{"compound": "hexagonal lanthanum sesquioxide", "system": "substitutional Mn on the La site, most stable geometry for each charge state", "method": "DD-r2SCAN", "remark": "the supercell may bias an open shell's anisotropy; not checked against measurements", "algebraically smallest eigenvalue of Pij, the elastic dipole tensor, in the -1 charge state with EF at the valence-band edge (positive if the crystal expands) [eV]": -4.4, "P2 (principal elastic dipole components ordered P1 ≤ P2 ≤ P3, positive = expansive), q = -1, EF = E_VBM [eV]": -4.4, "elastic dipole tensor, max. principal value (q = -1, EF at VBM, > 0 for expansion) [eV]": -0.5}
{"compound": "non-crystalline In–Ga–Zn oxide with [In]:[Ga]:[Zn] = 2:1:2", "system": "O atom (bonded to 2 In, 1 Ga and 1 Zn; 3.58 Å from the defect) at interstitial H (charge -1; as H on metal; nearest metals Ga at 1.7 Å, In at 1.9 Å, In at 3.0 Å, Ga at 3.0 Å and In at 3.2 Å)", "method": "LAK on r2SCAN geometries", "remark": "such values missed their lab check; a learned potential made the glass; usually not the lowest form at this charge", "NQCC C_Q for ¹⁷O [MHz]": -1.88}
{"compound": "gas-phase reaction SiH3OC(CF3)(CHC(CF3)(O)) → Hhfac + SiH2", "system": "Hhfac: hexafluoroacetylacetone (enol)", "method": "ωB97M(2)//PBE0-D3(BJ)", "remark": "not checked against measurements", "enthalpy of reaction at 298 K [kJ mol⁻¹]": 278.0}
{"compound": "vacuum-separated Hf0.5Zr0.5O2 (001) slab containing 6 cation planes and constructed from the non-centrosymmetric orthorhombic structure (space group Pca2_1)", "system": "polar axis c, Hf and Zr in alternate planes, 1×2 cell, with 2 × (OH⁻ added on the positive face and H⁺ added on the negative face), doped with 1 Ti for Hf per 53 Å² cell, dopants in the outermost cation layer at the polarization's negative face", "method": "one-shot HSE06 on r2SCAN+rVV10 orbitals and geometries", "remark": "not checked against measurements", "E_sol vs. TiO2 (rutile, consumed) and HfO2 (monoclinic, released) [eV per Ti]": -0.416}
{"compound": "(101)-oriented α-cristobalite SiO2 with a single-silanol surface concentration of 4.9 × 10¹⁴ cm⁻²", "system": "surface O atom (bonded to H and Si, and to Al of the adsorbate; donating an H bond to O; level with the adsorbate-free surface's top heavy atom) beside intact adsorbed AlF3, coverage = 0.61/nm2", "method": "r2SCAN on r2SCAN+rVV10 geometries", "net Bader charge of the oxygen atom in the ground state [e]": -1.53, "Bader charge of O with the core hole (hole charge included) [e]": -0.92}
{"compound": "gaseous PtMe", "system": "name: methylplatinum", "method": "r2SCAN-D4//ωB97X-D3(BJ)", "remark": "not checked against measurements", "first vertical ionization energy [eV]": 8.93}
{"compound": "single tantalum solute atom on a substitutional site 2.2 Å below the (0001) surface of titanium", "method": "BEEF-vdW on rescaled rev-vdW-DF2 geometries", "remark": "the same calculation in rev-vdW-DF2 missed its lab check on pure metals; magnetic, but relaxed without spin; reference state: magnetic, but relaxed without spin", "energy change on moving the impurity to this site from an equivalent site 4.5 Å below the surface [eV]": -0.01}
{"compound": "a free-standing (0001) film of 3 cation layers cut from wurtzite (P63mc) AlN", "system": "bare, faces named by its polarization as cut", "method": "one-shot HSE06 on r2SCAN+rVV10 orbitals and geometries", "remark": "not checked against measurements; the film left that phase as it relaxed, and what it became depends on the search; the k-mesh can miss a band edge", "ionization potential (IP) on the positive-polarization side [eV]": 6.41, "ionization potential of the negatively polarized surface [eV]": 6.41, "electron affinity χ of the positively poled surface [eV]": 1.29, "electron affinity (EA) on the face with negative polarisation charge [eV]": 1.29, "calculated bandgap (counting any surface states) [eV]": 5.12}
{"compound": "Mo (bcc)/Al (fcc) heterojunction with (110)/(111) interface planes", "system": "listed from the bottom up, strained by up to 1.7%, each crystal's close-packed rows turned from the last one's by 12°", "method": "DFT-r2SCAN", "remark": "an idealized interface", "interplanar spacing across the interface between the lower Mo and upper Al crystals [angstrom]": 2.16, "shortest Mo-Al nearest-neighbor distance across the Al-on-Mo interface [angstrom]": 2.61}
{"compound": "LaF3 (0001) surface", "system": "reaction La* + 3 F* + 2 HCOOH(g) → La vacancy + LaF(HCOO)2(g) + 2 HF(g) at a top La atom (originally bonded to 9 F), 1.33 nm² slab cell", "method": "ωB97M-V//r2SCAN+rVV10", "remark": "r2SCAN+rVV10 missed its lab check on which materials etch", "overall reaction energy, normalized per atom removed [eV]": 6.16}
{"compound": "gaseous GeH(CF3)", "system": "name: hydrido(trifluoromethyl)germanium", "method": "binary-encounter-Bethe (BEB) theory on Hartree-Fock orbitals with an ωB97M-V threshold", "remark": "not checked against measurements", "total electron impact ionisation cross-section at 10 eV [Å²]": 0.00168, "total electron impact ionisation cross-section at 12 eV [Å²]": 0.350, "total electron impact ionisation cross-section at 15 eV [Å²]": 0.995, "total electron impact ionisation cross-section at 20 eV [Å²]": 2.08, "total electron impact ionisation cross-section at 30 eV [Å²]": 4.41, "total electron impact ionisation cross-section at 50 eV [Å²]": 6.69}
{"compound": "a-InGaO (In:Ga = 3:1)", "system": "O atom (neighbours In at 2.06 Å (which has 4 O), In at 2.09 Å (6 O), Ga at 2.18 Å (5 O), In at 2.22 Å (5 O)), melt-quench model no. 2, without defects, 1 eV smearing, energy calibration from the experimental ZnO peak position", "method": "r2SCAN with a full core hole", "remark": "such values missed their lab check; a learned potential made the glass", "oxygen K-edge XAS onset (0.25 Mb cross-section threshold) [eV]": 531.64, "O K-edge absorption centroid position in the 528–548 eV window [eV]": 538.30, "energy of the 1st of 3 peaks in the oxygen K-edge X-ray absorption spectrum [eV]": 533.4, "E_peak (O K-edge XAS, 2nd of 3 peaks) [eV]": 537.3, "photon energy at the 3rd of 3 O K-edge absorption maxima [eV]": 540.3}
{"compound": "formation of [Ru(C2H3N3)(OH)(H2O)4]²⁺ from [Ru(H2O)6]³⁺ and C2H2N3⁻ in aqueous solution with release of H2O", "system": "ligand, in any protonation state: 1,2,3-triazole", "method": "ωB97M-V/SMD//B3LYP-D4 with no outer waters", "remark": "this method missed its lab check; the method's mean absolute error on like measurements is 8.1 log units", "log10 of the association constant at 25 °C": 27.7, "standard Gibbs free energy change for the reaction at 25 °C [kJ mol⁻¹]": -158.1}
{"compound": "bare amorphous HfO2", "system": "MoCl5 adsorbed on a full inhibitor layer of aniline (bound by aniline → C6H6N* + H*; 1.7 per nm²), less one molecule per cell,, 1.19 nm² cell, gas at 10 Pa", "method": "transition-state theory on HSE06-D3(BJ)//r2SCAN+rVV10", "remark": "not checked against measurements; one patch of a glass that a learned potential made; the reference layer relaxed to a lower form; with estimated vibrations", "log10 θ_mol,eq (fractional, non-reactive) at 400 °C": 0.0}
{"compound": "PtAl", "space_group": "P2_13", "system": "substrate-free layer, 1.71 nm thick, parallel to the (100) plane, 14 atomic layers, both surfaces Al/Pt-terminated and cut 0.92 Å above the next Al/Pt plane, T = 300 K, transport along the higher-conductivity in-plane <100> direction", "method": "DFT-r2SCAN", "remark": "not checked against measurements", "Sharvin conductance per width GSh/W at a Fermi-level offset of -0.2 eV [G₀/nm]": 5.23, "Sharvin conductance per width GSh/W at a Fermi-level offset of -0.1 eV [G₀/nm]": 4.41, "Sharvin conductance per width GSh/W at a Fermi-level offset of +0.1 eV [G₀/nm]": 5.70, "Sharvin conductance per width GSh/W at a Fermi-level offset of +0.2 eV [G₀/nm]": 6.03}
{"compound": "low-density amorphous InGaZnO4 (4.75 g/cm³)", "system": "In atom (bonded to 5 O at 2.08 to 2.44 Å), undefected host, quenched structure no. 5", "method": "DFT-r2SCAN", "remark": "such values missed their lab check, which had only other elements; a learned potential made the glass", "¹¹⁵In NMR quadrupolar coupling parameter C_Q [MHz]": -331, "quadrupolar asymmetry parameter ηQ": 0.56}
{"compound": "amorphous In-Ga-Zn oxide (In:Ga:Zn = 3:1:2)", "system": "Zn atom (bonded to 4 O; to 5 O without the defect; 3.76 Å from the defect) at an O vacancy (charge 0; the missing O was bonded to 2 In, 1 Ga and 1 Zn; nearest metals Ga at 1.5 Å, In at 1.9 Å, Zn at 2.0 Å, In at 2.6 Å and Ga at 3.0 Å)", "method": "HSE06 on r2SCAN geometries", "remark": "such values missed their lab check; a learned potential made the glass", "nuclear quadrupole coupling constant C_Q of ⁶⁷Zn [MHz]": 27.5}
{"compound": "the gas-phase reaction YCp2(OiPr) → YCp2 + OiPr", "method": "PBE0-D3(BJ)", "remark": "not checked against measurements", "DH_298 (bond dissociation enthalpy) [kJ mol⁻¹]": 466.8, "reaction entropy at 298 K and 1 bar [J/(mol K)]": 176}
{"compound": "alpha-gallium mononitride", "system": "substitutional Na on the Ga site, q = +1, S = 3/2, approximately C_3v symmetry", "method": "DFT-HSE06", "net spin magnetization summed over all Ga sites [electrons]": -0.07, "net spin magnetization summed over all N sites [electrons]": 3.00, "net spin magnetization summed over all Na sites [electrons]": 0.07}
{"compound": "*SiHF3 → *SiF3 + *H on TaSi2(10-12) (Si-terminated)", "method": "rev-vdW-DF2", "remark": "this method missed its lab check; no saddle, as the path falls straight to the products", "energy barrier of the proposed pathway from the adsorbed reactant [eV]": 0.00, "barrier along the proposed path, relative to the gas-phase reactant [eV]": -0.24}
{"compound": "oxidation of the Ge–S bond in the GeS2 cluster model GeH2(OH)-SGeH3 by Br2 in aqueous solution", "system": "extra explicit H2O: 3, etchant: 1 mol/L, reaction type: multistep oxidation", "method": "LC-ωPBE-D3(BJ)/SMD//B3LYP-D4", "remark": "this method missed its lab check; the change with temperature is unreliable; the vibrations don't confirm a saddle; B3LYP-D4 and ωB97M-V disagree, so the saddle may be misplaced", "decadic logarithm of the Eyring–Polanyi rate per bond in s⁻¹ at 80 °C with etchant at 1 mol dm⁻³": 5.5}
{"compound": "Ga-substituted Cu(110) (one host atom replaced in the top layer)", "method": "rev-vdW-DF2", "vertical offset of Ga above the highest atoms of the clean substrate [angstrom]": 0.17, "shift of Ga from its lattice site [angstrom]": 0.17, "shortest Ga–Cu distance [angstrom]": 2.55, "atoms-in-molecules (AIM) charge of gallium [e]": 0.21, "maximum displacement of the host atoms [angstrom]": 0.03}
{"compound": "the second transition state in the aqueous cleavage of the Si-O bond of SiF3-OPO(OH)2 (a cluster model of phosphosilicate glass) by HF2⁻", "system": "3 further explicit waters, etchant at 1 mol/L, associative path; at this point: 2 H transfers", "method": "ωB97M-V/SMD//B3LYP-D4", "Wiberg index of the scissile Si–O bond to the leaving group": 0.64, "intrinsic atomic orbital partial charge on the central silicon atom [e]": 2.04, "IAO atomic charge on the departing O atom [e]": -0.99}
{"compound": "ruthenium monoaluminide (RuAl)", "space_group": "Pm-3m", "system": "substitutional Co on the Ru site", "method": "DFT-r2SCAN", "QTAIM atomic charge q(Co) [e]": -1.24, "Co magnetic moment [μB]": 0.25, "relaxation volume [Å³]": -3.3, "shortest Co-Al interatomic distance [angstrom]": 2.56, "shortest Co-Ru interatomic distance [angstrom]": 2.96}